Simulation summary

rubidium hexabromotitanate(IV) (space group #225), neutral missing Rb atom, calculated in a cell of 36 atoms
functional: DFT-r2SCAN
remark: doubtful
net spin magnetic moment per cell: 1 μB

CsLaIn2Br6 (space group #146), neutral missing In atom (site 1 of 2), calculated in a cell of 30 atoms
functional: DFT-PBEsol
remark: doubtful: the moment doesn't fit the electron count, so bands are partly filled on this k-mesh
net spin magnetic moment per cell: 0.570 μB
largest local spin magnetic moment μ_spin: 0.085 μB

AgCr4AlS8 (space group #216), neutral interstitial Ag, calculated in a cell of 28 atoms
functional: SCAN+rVV10
remark: not the ground state; doubtful: the moment doesn't fit the electron count, so bands are partly filled on this k-mesh
net spin magnetic moment per cell: 24.79 μB
largest local spin magnetic moment μ_spin: 3.193 μB

α-cristobalite germania, Fe substitutional on Ge, on 1 of 8 sublattice sites
functional: DFT (LDA)
net spin magnetic moment per cell: 4 μB
largest local spin magnetic moment μ_spin: 3.136 μB

Mg2CrAl3S8 (space group R-3m), neutral Mg-on-Al antisite, 28-atom cell
functional: TM
net spin magnetic moment per cell: 5 μB
largest local spin magnetic moment μ_spin: 2.717 μB

ordered Hf0.25Zr0.75O2 (space group #115), Y substitutional on Zr (site 1 of 2), 8.33% Y substitution
functional: DFT-PBEsol
remark: doubtful: the moment doesn't fit the electron count, so bands are partly filled on this k-mesh
net spin magnetic moment per cell: 0.832 μB
largest local spin magnetic moment μ_spin: 0.042 μB

rock-salt PbTe (space group Fm-3m), Rh substituting for Pb, 1 in 16
functional: optB88-vdW
remark: doubtful
net spin magnetic moment per cell: 0.457 μB
largest local spin magnetic moment μ_spin: 0.187 μB

Cs2SrMnBr6 (space group P-3m1), neutral Br vacancy, 30-atom cell
functional: DFT-PBEsol
net spin magnetic moment per cell: 14 μB
largest local spin magnetic moment μ_spin: 4.296 μB

In3Al3B2N8 (space group #35), Pb substitutional on In (site 2 of 2), on 1 of 6 sublattice sites
functional: SCAN+rVV10
remark: doubtful
net spin magnetic moment per cell: 0.498 μB
largest local spin magnetic moment μ_spin: 0.087 μB

InAl2P3 (space group #146), Pb substitutional on Al (site 1 of 2), on 1 of 16 sublattice sites
functional: DFT-PBEsol
remark: doubtful
net spin magnetic moment per cell: 0.248 μB
largest local spin magnetic moment μ_spin: 0.033 μB

β-barium orthotitanate, Sb substitutional on Ti, on 1 of 4 sublattice sites
functional: LDA+U
net spin magnetic moment per cell: 1 μB
largest local spin magnetic moment μ_spin: 0.278 μB

CsHSe (space group #160), neutral missing H atom, calculated in a cell of 36 atoms
functional: DFT-PBEsol
net spin magnetic moment per cell: 1 μB
largest local spin magnetic moment μ_spin: 0.771 μB